Simulation summary

compound	symmetry	case	method	electron affinity (EA) [eV]
Cd₂Zn₃STe₄ (112̄0) surface	R3m	4.3 Å film	DFT (r2SCAN)	3.1